Compound; Space group; Theory; Maximum local moment m_max [μ_B]; Saturation magnetic polarisation Js [T]; Energetic preference for ferromagnetism over the lowest-lying alternative ordering [meV per magnetic atom]
monoclinic Cs₂MnI₄; P2₁/m, #11; PBE; 4.27; 0.00; -1
rhombohedral NaCeSe₂; R3̄m, #166; PBE; 0.98; 0.10; 0.0